Simulation summary

crystal	space group	case	measured	theory	remark	result
In₂S (diindium sulfide)	P-3m1	-	-	BEEF-vdW	-	electronic DOS in a window of about ±0.2 eV centered on the Fermi energy 0.180 states/eV per atom; mean Fermi velocity ⟨v_F⟩ 6.458 10⁵ m/s
ZrTa₂C	Cmmm	(001) plane strained biaxially by +2%	-	optPBE-vdW	-	lowest q = 0 optical phonon frequency ν_opt (minus sign if imaginary) 106.8 cm-1
Ca₄SnP	P4/mmm	-	-	r²SCAN	-	lattice parameter a 5.074 Å; lattice parameter c 7.192 Å; density 2.780 g/cc; mean NN distance 3.071 Å; average distance from Sn to its 8 nearest neighbors 3.170 Å
Al₄AsSb₃	I-42m	-	-	GGA-PBEsol	doubtful	lattice parameter c 12.07 Å
HfSeTe	F-43m	-	-	PET-OMAD-S (machine-learned potential)	-	polycrystalline longitudinal elastic wave velocity v_l 2.855 km s⁻¹; polycrystalline shear wave velocity 1.633 km s⁻¹; Debye temperature from elastic constants 179.2 K
SrAl2S4	I422	-	-	GGA-PBEsol	without LO-TO splitting	highest phonon wavenumber at q = 0 (without LO–TO splitting) 506 cm-1
FrOsF₆	R-3m	(10-10) plane strained biaxially by +2%	-	MN15-L	-	calculated bandgap energy 2.9 eV
CO₂ (carbon dioxide)	R-3m	under 3 GPa	CO2 (cubic) at ambient pressure: refractive index 1.4 (at 589 nm, solid CO2)	G0W0+BSE	-	binding energy of the lowest zero-momentum exciton 4.864 eV; energy of the lowest optically active exciton 10.17 eV; RI at 589 nm (incl. excitons) 1.522
LaYV₂O₈	I-4m2	-	-	LDA	-	calculated bandgap energy 3.0 eV
Co₅PtNi₂	I4/mmm	-	-	r²SCAN	-	density 11.04 g/cc; mean NN distance 2.507 Å; lattice parameter a 5.015 Å; lattice parameter c 7.261 Å; average distance from Co to its 12 nearest neighbors 2.527 Å; average distance from Pt to its 12 nearest neighbors 2.527 Å
Y2In2BN5	R-3m	-	-	r²SCAN+rVV10	-	directionally averaged hole effective mass (harmonic mean) 0.669 m_0
V₅Si	Cmmm	under 1.5 GPa	-	HISS	-	calculated bandgap energy 0.0 eV
Fe₂CrCSn	P4/mmm	under uniaxial strain of +1.5% in the [001] direction	-	HSE	-	calculated bandgap energy 0.0 eV
Mg2PbSiSb4	I-4	+1.6% biaxial strain in the (001) plane	-	r²SCAN	without LO-TO splitting	highest phonon wavenumber at q = 0 (without LO–TO splitting) 325 cm-1
Ag₂ZnGeS₂Te₂	Fmm2	-	-	GGA-PBEsol	-	volume per atom 25 A^3/atom
CaMo2O4	I41/amd	+1.2% uniaxial strain along [100]	-	r²SCAN	-	net magnetization 0.0 μB per atom
CaClI	C2/m	under 1.5 GPa	-	r²SCAN+D3(BJ)	-	lowest q = 0 optical phonon frequency ν_opt (minus sign if imaginary) 43.13 cm-1
Ta₃NbW₂Mo₂	Pmm2	-	-	OFR2	doubtful: it includes the strain energy of another functional's geometry	enthalpy of formation -0.1 eV/atom
TiRuRhIn	F-43m	-	-	r²SCAN-L	-	electronic DOS in a window of about ±0.2 eV centered on the Fermi energy 0.155 states/eV per atom; mean Fermi velocity ⟨v_F⟩ 3.232 10⁵ m/s
Be₃ZnSe₄	P-43m	under 7.5 GPa	-	vdW-DF3-opt1	without LO-TO splitting	highest phonon wavenumber at q = 0 (without LO–TO splitting) 605 cm-1
Fe₄Ga₄SiGe	C2/m	-	-	SevenNet-0 (machine-learned potential)	not the ground state	enthalpy of formation -0.3 eV/atom
V₂TiReS₈	Pmm2	-	-	vdW-DF2	-	enthalpy of formation -1.0 eV/atom
Li₂BaCdSb₂	C2/m	-	-	AM05	doubtful: this method may have relaxed the cell to another structure than the given one	lowest q = 0 optical phonon frequency ν_opt (minus sign if imaginary) 39.66 cm-1
V6AlGe	Pm-3	-	-	LDA	doubtful: it includes the strain energy of another functional's geometry	enthalpy of formation -0.2 eV/atom
B1 thallium monochloride	-	-	TlCl (Pm-3m): smallest direct gap 3.42 eV	GLLB-SC	-	calculated direct gap E_g,dir 4.062 eV
Cd₃HgZn₂Se₆	Cm	-	-	PET-OMat-S (machine-learned potential)	-	enthalpy of formation -0.6 eV/atom
Cu3Zn	I4/mmm	-	Cu3Zn (phase not stated): formation enthalpy -30.1 kJ/mol (298 K)	HSE	-	enthalpy of formation -0.1 eV/atom
orthorhombic BaF2	Pnma	-	BaF2 (Fm-3m): Young's modulus 65 GPa; BaF2 (fluorite, Fm-3m): shear modulus 25.49 GPa (single crystal, 298 K, Hill average of single-crystal constants, ultrasonic pulse), Poisson's ratio 0.31, longitudinal speed of sound 4.35 km/s (polycrystal), transverse speed of sound 2.284 km/s (298 K, Hill average, pulse superposition)	GGA-PBEsol	-	Hill-averaged shear modulus G_H 18.37 GPa; Hill-averaged Young's modulus 49.94 GPa; Poisson's ratio (Voigt–Reuss–Hill average) 0.359; polycrystalline longitudinal elastic wave velocity v_l 3.873 km s⁻¹; polycrystalline shear wave velocity 1.814 km s⁻¹
RbCdAsBr3Cl3	P1	-	-	GGA-PBEsol	-	calculated direct gap E_g,dir 3.251 eV
V4AlZn5	P1	-	-	GGA-PBEsol	doubtful: the cells may differ in a second way, such as a distortion that only some of them made, so their differences needn't come from the stated change	highest Γ-point phonon frequency of the simulation cell 340.5 cm-1
Sc₃Se₂S	Cmcm	-	-	GGA-PBEsol	-	bulk modulus B 95 GPa
Hf₄PdGa	I422	-	-	revTPSS	-	electronic DOS in a window of about ±0.2 eV centered on the Fermi energy 0.976 states/eV per atom